Computed values

crystal  space group  case  functional  remark  result
Pd6SnSb2  P-62m  -  PBEsol  doubtful  DOS near EF (about ±0.4 eV) 0.363 states/eV per atom
CuBiO3  P21/c  -  MACE-MPA-0 (machine-learned potential)  without LO-TO splitting  highest-frequency Γ mode without LO–TO splitting 561 cm-1
Ba2MnO3  C2/c  -  HISS  not the ground state  theoretical widest gap in the density of states around EF 3.429 eV; theoretical E_gap (HOMO-LUMO) 3.429 eV; max. atomic spin moment ms 4.178 Bohr magnetons
(110)-oriented TaV2Fe3 surface  P4/mmm  9.9 Å film  mBEEF  -  work function 4.67 eV
RbTlCdSe2  C2/m  -  PET-OMat-S+D3(BJ) (machine-learned potential)  -  volume per atom 32.6 Å3/atom
Y5AgIn4  P4/mmm  (110) surface, 10.0 Å film  r2SCAN+SOC  -  DOS near EF (about ±0.2 eV) 0.690 states/eV per atom
CaMoSiO5  C2/c  neutral O monovacancy (site 2 of 3), 32-atom cell  HSE06  -  theoretical E_gap (HOMO-LUMO) 1.021 eV; total magnetization of the cell 8 Bohr magnetons; max. atomic spin moment ms 1.215 Bohr magnetons
UCo2Ge2  Cmmm  Ge-site Sb (site 1 of 2), 1 in 12  PBEsol  -  lattice parameter a 5.674 Å; b lattice parameter 5.663 Å; c-axis lattice parameter 9.592 Å; average distance from the dopant site to its 5 nearest neighbors 2.481 Å; change in cell volume per atom 1.805 %